At the GGA-PBEsol level, Mg2Pt3O8 [R-3m] shows a mean atomic volume of 11.7 Å^3/atom.
According to MACE-MPA-0 (machine-learned potential), CrTiN2 [P4/mmm] has a mean atomic volume of 8.8 Å^3/atom.
At the LAK level, MnFe2Ni9 [Cmmm] (biaxially strained by +3% in the (100) plane, cell otherwise fixed) shows a magnetization M of 1.39 Bohr magnetons per atom.
According to GGA-PBE, Ta2NbAsO10 [Amm2] (+3% biaxial strain in the (001) plane) has a mean atomic volume of 17.0 Å^3/atom.
According to GGA-PBEsol, LiCuPbN2 [P-4m2] (under 4 GPa) (remark: doubtful) has a near-Fermi-level density of states (DOS, window half-width ≈ 0.2 eV) of 0.141 states/eV per atom.
At the GGA-PBEsol level, a free-standing 2D crystal of ordered Hf0.5Ti0.5S2 (using the HfTiSe4 cell parameters) (remark: doubtful) shows an effective mass of electrons of 0.44 m0.
At the GGA-PBEsol level, In2GaAlO6 [R3] (+4.5% shear strain between [11-20] and [1-100]) shows a mean nearest-neighbour distance of 1.956 Å, a smallest first-neighbour distance of gallium of 1.935 Å and a maximum first-shell Ga–neighbour separation r_max of 2.103 Å.
According to GGA-PBEsol, AlN [Fm-3m] (+2% uniaxial strain along [111], other dimensions held) has a ΔE vs. the undeformed cell of 6.417 meV/atom and a stress along the uniaxial loading direction (positive for tension) of 13.06 GPa.
According to GGA-PBE, B4N3P [Cm] (-1.5% equibiaxial strain in (001)) has a mean atomic volume of 7.2 Å^3/atom.
According to MACE-MPA-0 (machine-learned potential), TaNb2C3 [Immm] has a modulus of rigidity (Hill average) of 193.4 GPa, a Hill-averaged Young's modulus of 490.2 GPa, a Voigt-Reuss-Hill Poisson ratio ν_VRH of 0.268, a polycrystalline longitudinal sound velocity of 7.877 km s⁻¹, a transverse acoustic velocity v_T in polycrystalline form of 4.438 km s⁻¹ and a Debye temperature from elastic constants of 654.0 K.
At the GGA-PBE level, ordered Ga1.5Al0.5O3 [Cm] (-2.4% equibiaxial strain in (100)) shows a maximum first-shell Ga–neighbour separation r_max of 2.124 Å and a (100) out-of-plane strain of 2.885 %.
According to PET-OMAD-S (machine-learned potential), WPdSi [Cm] has an E_f of -0.19 eV atom⁻¹.
At the r²SCAN level, Ta3VO10 [Amm2] (+0.8% equibiaxial strain in (001)) shows a ΔE vs. the undeformed cell of 1.181 meV/atom and a mean in-plane stress (negative in compression) of 1.449 GPa.
According to GGA-PBE, GaSc3O6 [R-3] (at 6 GPa) has a lowest q = 0 optical phonon frequency ν_opt (minus sign if imaginary) of 171.6 cm-1, a mean clamped-ion dielectric constant of 4.519, a static refractive index n(0) averaged over directions of 2.126 and a signed birefringence (n_ε − n_ω) of -0.116.
According to MACE-MPA-0 (machine-learned potential), In2AlN3 [I-4m2] has a modulus of rigidity (Hill average) of 60.95 GPa, a Hill-averaged Young's modulus of 159.2 GPa, an elastic stiffness constant C11 of 233.1 GPa, an elastic stiffness constant C12 of 53.81 GPa, an elastic stiffness constant C13 of 115.9 GPa and an elastic stiffness constant C33 of 196.8 GPa.
According to PBE+U, MgFe10ZnO16 [Cm] has a mean atomic volume of 11.2 Å^3/atom.